tetragonal Cd2GeSiP4 (space group I-4, No. 82)
functional: DD-r2SCANH with spin-orbit coupling
lowest direct band-to-band transition energy minus band gap in DD-r2SCANH: 0.00 eV

sulvanite Cu3VS4 (space group P-43m, No. 215)
functional: DD-r2SCANH with spin-orbit coupling
lowest direct band-to-band transition energy minus band gap in DD-r2SCANH: 0.37 eV

orthorhombic Ag3AsSe4 (space group Pmn2_1, No. 31)
functional: DD-r2SCANH with spin-orbit coupling
lowest direct band-to-band transition energy minus band gap in DD-r2SCANH: 0.00 eV

monoclinic BaAl4Se7 (space group Pc, No. 7)
functional: DD-r2SCANH with spin-orbit coupling
lowest direct band-to-band transition energy minus band gap in DD-r2SCANH: 0.03 eV

monoclinic Cu2CdSiSeS3 (space group Cm, No. 8)
functional: DD-r2SCANH with spin-orbit coupling
lowest direct band-to-band transition energy minus band gap in DD-r2SCANH: 0.00 eV

monoclinic Ra3Si4P6 (space group P2_1/m, No. 11)
functional: DD-r2SCANH with spin-orbit coupling
lowest direct band-to-band transition energy minus band gap in DD-r2SCANH: 0.00 eV

C4H4N8 (space group P21/c)
functional: DD-r2SCANH
lowest direct band-to-band transition energy minus band gap in DD-r2SCANH: 0.17 eV

tetragonal Cd5OS4 (space group I-4m2, No. 119)
functional: DD-r2SCANH with spin-orbit coupling
lowest direct band-to-band transition energy minus band gap in DD-r2SCANH: 0.00 eV